DFT results

TiVN2 [R-3m], superlattice with 2/2 periodicity / PBEsol+DMFT / theoretical E_gap: 0.0 eV